Relaxed structures from a DFT study of Si on P's site at the P core of the 90° Shockley partial in GaP (F-43m)

They can include metastable forms and reference structures, such as a clean host or a free molecule. Learned potentials proposed many of the starting structures, and made any amorphous part.

The defect in the dipole's cell (Ga288P287Si, charge +1), relaxed in r2SCAN:
576
Lattice="18.8726 -18.9398 0.0166 21.1277 18.9398 -0.0294 0 0 15.4207" pbc="T T T"
Ga 17.299 -12.224 0.009
P 10.559 -9.863 0.019
P 17.275 -9.857 0.007
Ga 19.504 -9.07 0.006
P 19.543 -6.705 0.006
P 26.157 -6.72 0.003
Ga 28.373 -5.958 0.023
Ga 8.267 -5.893 0.015
Ga 15.098 -5.908 0.002
Ga 21.773 -5.914 0.003
P 28.45 -3.608 0.019
P 8.181 -3.524 0.014
P 15.219 -3.543 0
P 21.894 -3.549 0
Ga 3.66 -2.762 0.009
Ga 17.492 -2.761 0.003
Ga 24.129 -2.754 -0.006
P 3.329 -0.401 0.046
P 17.817 -0.409 0.003
Ga 1.064 0.404 -0.001
P 34.071 2.702 -0.001
P 20.334 2.76 -0.004
P 13.799 2.892 -0.004
Ga 16.007 3.611 -0.002
Ga 22.581 3.562 -0.007
Ga 36.291 3.555 -0.016
P 22.684 5.922 -0.003
P 29.429 5.869 0.029
P 16.071 5.95 0.006
Ga 18.281 6.725 -0.002
Ga 24.928 6.7 0.002
Ga 31.677 6.68 -0.001
P 11.67 9.058 -0.008
P 18.297 9.075 0.002
P 24.957 9.069 -0.003
Ga 13.881 9.823 0.028
Ga 20.507 9.869 -0.006
Ga 27.193 9.859 0.008
P 20.467 12.229 -0.011
P 27.167 12.232 -0.008
Ga 16.046 12.956 -0.008
Ga 22.681 13.018 -0.015
P 22.573 15.381 -0.026
Ga 18.121 16.152 -0.026
Ga 7.583 0.42 0.065
Ga 29.428 3.476 0.077
P 13.851 12.163 0.069
Ga 30.663 -2.847 0.202
Ga 13.407 0.596 0.202
Si 31.269 -0.59 0.763
Ga 11.124 0.603 1.341
P 33.389 -0.594 1.673
P 11.764 -3.439 1.801
P 10.55 2.845 1.835
P 16.323 -16.174 1.929
Ga 18.536 -15.371 1.934
P 18.427 -13.012 1.933
P 25.041 -12.976 1.916
Ga 13.907 -12.26 1.937
Ga 20.641 -12.221 1.932
P 13.908 -9.87 1.933
P 20.612 -9.862 1.931
P 27.22 -9.854 1.918
Ga 16.152 -9.074 1.937
Ga 22.825 -9.066 1.931
Ga 29.441 -9.129 1.931
P 29.435 -6.801 1.937
P 16.194 -6.699 1.941
P 22.856 -6.71 1.93
P 9.449 -6.641 1.938
Ga 18.442 -5.918 1.935
Ga 25.073 -5.933 1.926
Ga 11.707 -5.834 1.879
P 18.567 -3.551 1.939
P 25.167 -3.574 1.923
P 4.826 -3.535 1.945
Ga 33.755 -2.909 1.939
Ga 20.818 -2.751 1.925
Ga 27.384 -2.813 1.927
Ga 14.109 -2.717 1.908
P 27.685 -0.455 1.891
P 21.136 -0.397 1.906
Ga 16.812 0.414 1.942
Ga 23.408 0.404 1.856
Ga 37.762 0.406 1.886
P 4.073 2.767 1.92
P 17.036 2.768 1.927
P 23.697 2.757 1.91
Ga 32.817 3.417 1.93
Ga 25.985 3.518 1.917
Ga 6.236 3.623 1.891
Ga 19.26 3.562 1.925
Ga 12.717 3.684 1.909
P 32.792 5.83 1.917
P 19.36 5.92 1.926
P 26.055 5.894 1.923
P 12.764 6.004 1.929
Ga 14.983 6.724 1.935
Ga 21.584 6.717 1.925
Ga 8.365 6.753 1.878
P 21.614 9.08 1.923
P 28.333 9.065 1.936
Ga 17.191 9.851 1.931
Ga 23.841 9.869 1.923
P 17.15 12.201 1.928
P 23.812 12.237 1.917
Ga 19.347 13.005 1.918
Ga 26.04 13.036 1.921
P 19.237 15.364 1.903
Ga 21.429 16.167 1.9
P 21.13 18.531 1.895
Ga 9.439 -9.04 1.95
Ga 31.632 -6.043 2.046
Ga 7.055 -2.704 1.977
P 14.59 -0.387 1.979
Ga 4.438 0.416 1.971
Ga 28.312 6.671 1.962
P 14.987 9.062 1.95
P 6.733 -0.343 2.095
P 30.473 2.664 2.066
P 31.588 -3.72 2.158
Ga 29.868 0.335 2.394
P 11.32 -0.362 3.568
Ga 34.321 0.372 3.69
Ga 26.116 -9.103 3.849
P 12.813 -6.639 3.837
P 28.326 -3.761 3.849
Ga 24.116 -2.768 3.846
Ga 10.735 -2.668 3.779
P 24.371 -0.41 3.829
P 36.625 -0.413 3.769
Ga 1.078 0.408 3.838
Ga 26.581 0.383 3.759
P 34.053 2.728 3.831
P 13.747 2.779 3.821
P 20.343 2.761 3.849
P 7.289 2.889 3.837
Ga 36.293 3.547 3.82
Ga 22.592 3.557 3.841
Ga 9.479 3.681 3.782
P 22.695 5.923 3.847
P 9.468 6.009 3.8
Ga 24.939 6.71 3.848
P 24.976 9.086 3.847
P 20.46 12.217 3.845
P 27.218 12.285 3.844
Ga 22.672 13.009 3.841
P 22.557 15.37 3.83
Ga 18.128 16.17 3.826
P 19.65 -16.174 3.861
Ga 21.848 -15.368 3.863
P 15.068 -13.026 3.859
P 21.744 -13.015 3.86
Ga 17.298 -12.231 3.859
Ga 23.945 -12.22 3.856
P 10.559 -9.871 3.872
P 17.277 -9.865 3.86
P 23.909 -9.871 3.857
Ga 19.505 -9.076 3.859
Ga 12.791 -9.036 3.854
P 26.118 -6.767 3.855
P 19.545 -6.713 3.858
Ga 28.339 -6.078 3.86
Ga 15.079 -5.882 3.865
Ga 21.771 -5.917 3.855
Ga 8.335 -5.794 3.871
P 21.888 -3.557 3.853
P 34.848 -3.627 3.878
P 15.173 -3.507 3.874
P 8.353 -3.374 3.872
Ga 3.637 -2.771 3.862
Ga 17.467 -2.746 3.862
P 3.316 -0.409 3.861
P 17.804 -0.394 3.9
Ga 13.534 0.413 3.902
Ga 20.072 0.407 3.856
P 27.071 2.714 3.874
Ga 15.96 3.559 3.852
P 16.048 5.913 3.861
P 29.422 5.867 3.921
Ga 18.263 6.701 3.853
Ga 31.677 6.668 3.851
Ga 11.675 6.758 3.853
P 11.667 9.086 3.858
P 18.287 9.056 3.854
Ga 13.891 9.808 3.888
Ga 20.498 9.857 3.851
Ga 27.216 9.894 3.856
P 13.874 12.137 3.927
Ga 16.053 12.962 3.867
Ga 29.402 3.475 3.978
Ga 30.447 -2.913 4.083
Ga 7.707 0.59 4.066
P 29.85 -0.609 4.66
Ga 9.98 0.6 5.2
P 27.778 -0.605 5.53
P 33.429 -0.463 5.677
Ga 37.743 0.401 5.698
P 10.525 2.842 5.691
Ga 12.729 3.601 5.75
Ga 8.371 6.749 5.743
P 21.136 18.539 5.733
P 16.305 -16.178 5.781
Ga 18.525 -15.378 5.787
P 18.419 -13.018 5.79
P 25.043 -12.974 5.794
Ga 13.944 -12.221 5.787
Ga 20.636 -12.227 5.789
P 20.605 -9.868 5.788
P 27.223 -9.852 5.778
P 13.925 -9.845 5.779
Ga 16.165 -9.064 5.785
Ga 22.818 -9.075 5.783
Ga 29.438 -9.107 5.803
Ga 9.439 -9.043 5.799
P 29.433 -6.774 5.809
P 16.204 -6.696 5.781
P 22.844 -6.721 5.785
P 9.449 -6.644 5.797
Ga 25.061 -5.96 5.784
Ga 18.449 -5.916 5.784
Ga 11.704 -5.834 5.782
P 4.807 -3.556 5.781
P 18.572 -3.553 5.781
P 25.129 -3.61 5.784
P 11.756 -3.435 5.782
Ga 27.34 -2.914 5.763
Ga 20.822 -2.755 5.781
Ga 33.734 -2.828 5.783
Ga 7.029 -2.723 5.782
Ga 14.079 -2.694 5.825
P 21.128 -0.4 5.786
Ga 4.316 0.419 5.803
Ga 16.691 0.41 5.829
Ga 23.365 0.417 5.77
P 4.069 2.776 5.776
P 17.023 2.759 5.782
P 23.675 2.767 5.779
Ga 25.946 3.549 5.773
Ga 32.925 3.533 5.796
Ga 6.244 3.624 5.788
Ga 19.255 3.551 5.776
P 12.754 5.946 5.767
P 19.357 5.913 5.779
P 26.042 5.916 5.785
P 32.842 5.904 5.777
Ga 14.969 6.704 5.791
Ga 21.583 6.708 5.775
Ga 28.295 6.699 5.819
P 14.983 9.045 5.811
P 21.613 9.071 5.776
P 28.327 9.082 5.793
Ga 17.191 9.832 5.784
Ga 23.84 9.859 5.774
P 17.16 12.18 5.783
P 23.807 12.225 5.767
Ga 19.35 13.007 5.772
Ga 26.032 13.02 5.766
P 19.241 15.369 5.757
Ga 21.433 16.174 5.758
Ga 31.64 -6.035 5.861
P 31.604 -3.696 5.94
P 6.528 -0.392 5.853
P 14.387 -0.337 5.94
P 30.687 2.702 5.918
Ga 31.282 0.4 6.223
P 9.791 -0.384 7.416
Ga 10.41 -2.692 7.627
P 24.528 -0.406 7.635
Ga 26.84 0.385 7.585
Ga 34.536 0.366 7.563
Ga 9.49 3.648 7.633
P 19.647 -16.174 7.715
Ga 21.847 -15.369 7.72
P 15.071 -13.015 7.719
P 21.751 -13.01 7.716
Ga 17.301 -12.222 7.719
Ga 23.944 -12.184 7.711
P 10.558 -9.865 7.729
P 17.275 -9.856 7.717
P 23.923 -9.837 7.712
Ga 12.799 -9.06 7.71
Ga 19.505 -9.07 7.716
Ga 26.139 -9.063 7.705
P 12.838 -6.677 7.691
P 19.543 -6.705 7.716
P 26.161 -6.713 7.713
Ga 28.38 -5.955 7.731
Ga 8.267 -5.892 7.724
Ga 15.097 -5.909 7.713
Ga 21.772 -5.914 7.714
P 28.441 -3.591 7.727
P 34.836 -3.645 7.699
P 8.181 -3.524 7.723
P 15.219 -3.544 7.712
P 21.891 -3.549 7.712
Ga 3.662 -2.761 7.719
Ga 17.491 -2.761 7.714
Ga 24.124 -2.754 7.705
P 17.814 -0.409 7.716
P 36.75 -0.422 7.655
Ga 1.068 0.405 7.713
Ga 20.054 0.408 7.701
P 27.107 2.733 7.675
P 34.082 2.71 7.71
P 7.332 2.788 7.695
P 20.332 2.761 7.708
P 13.8 2.891 7.706
Ga 16.008 3.609 7.708
Ga 22.578 3.563 7.705
Ga 36.305 3.56 7.695
P 16.073 5.948 7.716
P 22.682 5.923 7.708
P 29.429 5.862 7.74
P 9.463 5.981 7.665
Ga 11.675 6.726 7.693
Ga 18.282 6.723 7.709
Ga 24.924 6.702 7.712
Ga 31.676 6.678 7.707
P 11.67 9.058 7.702
P 18.299 9.073 7.713
P 24.956 9.071 7.708
Ga 13.881 9.821 7.737
Ga 20.509 9.867 7.704
Ga 27.191 9.863 7.718
P 20.469 12.228 7.7
P 27.166 12.235 7.702
Ga 16.052 12.949 7.702
Ga 22.683 13.017 7.696
P 22.575 15.38 7.686
Ga 18.127 16.149 7.686
P 3.33 -0.401 7.759
Ga 7.584 0.42 7.769
Ga 29.419 3.469 7.791
P 13.853 12.164 7.777
Ga 30.667 -2.89 7.93
Ga 13.406 0.595 7.915
P 31.269 -0.596 8.46
Ga 11.128 0.604 9.043
P 33.336 -0.6 9.35
P 11.763 -3.437 9.511
P 10.55 2.844 9.543
P 16.328 -16.171 9.641
Ga 18.541 -15.368 9.645
P 18.429 -13.011 9.644
P 25.042 -12.975 9.627
Ga 13.91 -12.259 9.648
Ga 20.643 -12.219 9.642
P 13.908 -9.87 9.643
P 20.613 -9.86 9.641
P 27.22 -9.853 9.629
Ga 16.152 -9.074 9.647
Ga 22.827 -9.065 9.641
Ga 29.442 -9.129 9.641
P 29.434 -6.799 9.648
P 22.857 -6.709 9.64
P 9.449 -6.64 9.647
Ga 18.442 -5.917 9.646
Ga 25.075 -5.933 9.638
Ga 11.706 -5.832 9.589
P 25.167 -3.572 9.633
Ga 33.754 -2.923 9.642
Ga 20.817 -2.751 9.638
Ga 27.385 -2.82 9.649
Ga 14.108 -2.716 9.619
P 27.702 -0.461 9.576
P 21.135 -0.396 9.619
Ga 23.404 0.407 9.571
Ga 37.766 0.41 9.596
P 4.075 2.768 9.63
P 17.036 2.767 9.638
P 23.694 2.759 9.621
Ga 32.836 3.424 9.64
Ga 25.981 3.52 9.629
Ga 6.238 3.623 9.599
Ga 19.26 3.562 9.637
Ga 12.718 3.683 9.617
P 32.792 5.832 9.628
P 19.36 5.92 9.638
P 26.053 5.896 9.633
P 12.764 6.004 9.638
Ga 14.984 6.722 9.643
Ga 21.583 6.717 9.636
Ga 8.367 6.754 9.588
P 21.615 9.079 9.635
P 28.332 9.067 9.644
Ga 17.192 9.849 9.641
Ga 23.841 9.87 9.634
P 17.153 12.2 9.64
P 23.813 12.237 9.628
Ga 19.35 13.003 9.628
Ga 26.04 13.037 9.632
P 19.24 15.362 9.614
Ga 21.431 16.167 9.61
P 21.132 18.531 9.605
Ga 9.439 -9.04 9.66
P 16.194 -6.699 9.651
Ga 31.632 -6.049 9.75
P 18.566 -3.551 9.65
P 4.827 -3.535 9.655
Ga 7.057 -2.706 9.686
P 14.59 -0.387 9.691
Ga 4.441 0.417 9.681
Ga 16.811 0.414 9.656
Ga 28.309 6.676 9.669
P 14.989 9.059 9.657
P 6.737 -0.344 9.802
P 30.487 2.654 9.769
P 31.588 -3.714 9.882
Ga 29.86 0.358 10.094
P 11.312 -0.36 11.277
Ga 34.306 0.376 11.435
P 12.813 -6.638 11.547
Ga 10.733 -2.668 11.489
P 24.39 -0.408 11.532
P 36.615 -0.415 11.462
Ga 1.082 0.409 11.547
Ga 26.606 0.38 11.463
P 34.053 2.73 11.544
P 13.746 2.78 11.531
P 7.29 2.89 11.547
Ga 36.296 3.547 11.532
Ga 9.482 3.68 11.49
P 9.468 6.008 11.51
P 22.559 15.37 11.541
Ga 18.125 16.169 11.533
P 19.652 -16.173 11.572
Ga 21.85 -15.367 11.573
P 15.068 -13.026 11.57
P 21.745 -13.014 11.571
Ga 17.299 -12.23 11.57
Ga 23.945 -12.219 11.566
P 10.559 -9.87 11.581
P 17.277 -9.865 11.57
P 23.91 -9.871 11.567
Ga 19.506 -9.076 11.569
Ga 26.117 -9.103 11.56
Ga 12.792 -9.035 11.565
P 26.12 -6.766 11.566
P 19.547 -6.712 11.568
Ga 28.342 -6.079 11.576
Ga 15.079 -5.882 11.576
Ga 21.773 -5.916 11.566
Ga 8.335 -5.796 11.581
P 28.335 -3.761 11.563
P 21.891 -3.555 11.563
P 34.842 -3.619 11.589
P 15.173 -3.507 11.585
P 8.353 -3.376 11.582
Ga 3.638 -2.771 11.572
Ga 24.121 -2.766 11.559
Ga 17.467 -2.745 11.574
P 3.321 -0.409 11.57
P 17.805 -0.394 11.612
Ga 13.531 0.415 11.612
Ga 20.073 0.407 11.57
P 27.076 2.715 11.579
P 20.343 2.762 11.56
Ga 15.959 3.56 11.562
Ga 22.592 3.558 11.553
P 16.047 5.914 11.571
P 22.695 5.924 11.558
P 29.421 5.87 11.618
Ga 18.262 6.701 11.565
Ga 24.939 6.71 11.559
Ga 31.678 6.67 11.564
Ga 11.675 6.758 11.562
P 11.667 9.086 11.568
P 18.287 9.056 11.566
P 24.976 9.086 11.558
Ga 13.891 9.806 11.592
Ga 20.498 9.857 11.562
Ga 27.217 9.894 11.566
P 13.874 12.134 11.629
P 20.46 12.217 11.556
P 27.218 12.285 11.554
Ga 16.051 12.967 11.574
Ga 22.672 13.009 11.552
Ga 29.405 3.483 11.686
Ga 30.454 -2.912 11.821
Ga 7.703 0.591 11.772
P 29.896 -0.596 12.357
Ga 9.987 0.603 12.921
P 27.814 -0.607 13.225
P 33.406 -0.463 13.393
Ga 37.74 0.401 13.401
P 10.525 2.845 13.402
P 21.135 18.539 13.435
P 16.303 -16.178 13.492
Ga 18.524 -15.378 13.497
P 18.419 -13.018 13.5
P 25.042 -12.976 13.504
Ga 13.944 -12.219 13.499
Ga 20.635 -12.228 13.499
P 20.605 -9.868 13.499
P 27.221 -9.856 13.489
P 13.926 -9.843 13.489
Ga 16.166 -9.063 13.496
Ga 22.819 -9.074 13.493
Ga 29.436 -9.111 13.514
Ga 9.44 -9.044 13.51
P 29.431 -6.781 13.522
P 16.205 -6.695 13.492
P 22.846 -6.72 13.495
P 9.449 -6.644 13.507
Ga 25.064 -5.958 13.496
Ga 18.45 -5.915 13.494
Ga 11.704 -5.834 13.493
P 4.808 -3.557 13.492
P 18.575 -3.553 13.491
P 25.137 -3.607 13.493
P 11.756 -3.435 13.492
Ga 27.354 -2.917 13.484
Ga 20.824 -2.754 13.491
Ga 33.718 -2.822 13.497
Ga 7.03 -2.726 13.492
Ga 14.078 -2.694 13.535
P 21.138 -0.4 13.494
Ga 4.319 0.421 13.512
Ga 16.69 0.411 13.54
Ga 23.379 0.415 13.478
P 4.07 2.776 13.487
P 17.022 2.76 13.493
P 23.679 2.766 13.488
Ga 25.951 3.545 13.484
Ga 32.914 3.536 13.509
Ga 6.244 3.623 13.5
Ga 12.73 3.603 13.46
Ga 19.255 3.552 13.487
P 12.754 5.947 13.477
P 19.357 5.914 13.491
P 26.044 5.914 13.493
P 32.844 5.908 13.489
Ga 8.371 6.747 13.454
Ga 14.968 6.707 13.5
Ga 21.583 6.708 13.486
Ga 28.298 6.697 13.527
P 14.981 9.048 13.52
P 21.613 9.071 13.487
P 28.328 9.081 13.5
Ga 17.189 9.836 13.493
Ga 23.84 9.858 13.485
P 17.156 12.185 13.492
P 23.807 12.225 13.478
Ga 19.347 13.008 13.481
Ga 26.033 13.019 13.477
P 19.238 15.37 13.465
Ga 21.431 16.174 13.466
Ga 31.641 -6.048 13.566
P 6.534 -0.393 13.565
P 14.385 -0.337 13.649
P 30.673 2.728 13.604
P 31.603 -3.725 13.656
Ga 31.254 0.435 13.997
P 9.79 -0.385 15.135
Ga 10.411 -2.694 15.339
P 24.542 -0.407 15.341
Ga 26.863 0.385 15.304
Ga 34.539 0.351 15.281
Ga 9.489 3.648 15.345
P 19.645 -16.175 15.425
Ga 21.844 -15.37 15.431
P 15.07 -13.018 15.429
P 21.749 -13.012 15.426
Ga 23.942 -12.186 15.421
P 23.92 -9.84 15.422
Ga 12.8 -9.059 15.421
Ga 26.135 -9.068 15.415
P 12.839 -6.676 15.401
P 34.83 -3.641 15.41
P 36.76 -0.421 15.355
Ga 20.058 0.407 15.408
P 27.115 2.734 15.385
P 7.332 2.788 15.408
P 9.463 5.98 15.376
Ga 11.675 6.726 15.404
